Calculated properties

Co5Al (space group P-62m), -1% biaxial strain in the (0001) plane / DFT (PBEsol) / strain normal to the (0001) plane: 0.608 %
NiAlNa₂O₄ (space group P2/m) / r2SCAN meta-GGA (remark: not the ground state) / net moment: 0.0 μB per atom